Simulation summary

[HSE06+D3] L12 AlZr3: spin moment of Zr = 0.00 μB
[DFT-PBEsol] CoZr2 in I4/mcm: spin moment of Zr = 0.00 μB, spin moment of Co = 0.00 μB